First-principles data

Formula; Symmetry; Functional; Remark; Energy of mixing from CsTiBr3 and CsHfBr3 in the P63/mmc structure [meV/atom]
TiHfCs2Br6; P-3m1; PET-OMat-S (machine-learned potential); doubtful: the cell and its end members may not have kept one structure; -15.72